transition-state theory on rev-vdW-DF2//r2SCAN+rVV10 gives (dimethylamino)dimethyl(3,3,3-trifluoropropyl)silane adsorbed on amorphous HfO2 with 6.7×10¹⁴ OH/cm² (A = 1.19 nm² per cell) (remark: not checked against measurements; one patch of a glass that a learned potential made) an Arrhenius activation energy for molecular desorption (250 °C) of 0.91 eV, a common logarithm of k_des in s⁻¹ for the molecularly adsorbed species leaving intact at 150 °C of 9.3, a common logarithm of k_des in s⁻¹ for the molecularly adsorbed species leaving intact at 250 °C of 11.4 and a common logarithm of k_des in s⁻¹ for the molecularly adsorbed species leaving intact at 350 °C of 12.8.
transition-state theory on rev-vdW-DF2//r2SCAN+rVV10 predicts that tricarbonyl(trimethylenemethane)ruthenium adsorbed on a full inhibitor layer of (dimethylamino)trimethylsilane (bound by SiMe3(NMe2) → SiC3H9* + C2H6N*; 1.2 per nm²), less one molecule per cell, on W(110), with half a layer of O in threefold hollows (2×1) (1.70 nm² cell) (remark: not checked against measurements; with estimated vibrations) has an Arrhenius activation energy for molecular desorption (250 °C) of 0.55 eV, a common logarithm of k_des in s⁻¹ for the molecularly adsorbed species leaving intact at 150 °C of 11.0 and a common logarithm of k_des in s⁻¹ for the molecularly adsorbed species leaving intact at 250 °C of 12.3.